DFT results

Co<sub>4</sub>Fe<sub>5</sub>Ni [P4/mmm] / SevenNet-l3i5 (machine-learned potential) (remark: doubtful: it relaxed to a cell whose proportions differ from the given one's by over 8%) / bulk modulus 137 GPa
AgTe<sub>3</sub> [Im-3m] / MACE-MPA-0 (machine-learned potential) / bulk modulus 47 GPa